Simulation summary

Calculations on BaZrO3 in the perovskite structure with 1 H_i and 1 Zr-site Sc per 8 f.u. (lowest arrangement found, stress-free, space group Pm, pseudocubic axes a ≤ b ≤ c) with PBEsol on r2SCAN+rVV10 geometries (remark: not checked against measurements) yield an average BEC of H along a of 0.67 e, a mean Born effective charge Z*bb of H of 0.76 e and an avg. H Born effective charge (BEC, cc component) of 0.35 e.